Computed values

At the r²SCAN level, the magnesium nickel silicide Mg₂Ni₃Si (space group R3̄m) shows an enthalpy of formation of -0.44 eV atom⁻¹. At the r²SCAN level, Pr2BeSb4 (space group P-4m2) shows an enthalpy of formation of -0.83 eV atom⁻¹. At the LDA level, the hafnium platinum silicide HfPtSi (space group Pnma) shows an enthalpy of formation of -1.17 eV atom⁻¹. At the r²SCAN level, the cesium yttrium copper sulfide CsY₂CuS₄ (space group Cmcm) shows an enthalpy of formation of -1.90 eV atom⁻¹. At the HSE level, Ag16InGa7B8Se32 (space group I-4) shows an enthalpy of formation of -0.36 eV atom⁻¹. According to GGA-PBEsol, the gallium titanium nitride Ga₂Ti₅N₃ (space group R3̄m) has an enthalpy of formation of -1.45 eV atom⁻¹. At the r²SCAN level, the La-Sn compound La₅Sn₄ (space group Pnma) shows an enthalpy of formation of -0.93 eV atom⁻¹. According to PBE0, the strontium calcium oxide Sr₃CaO₄ (space group Pm3̄m) has an enthalpy of formation of -2.81 eV atom⁻¹.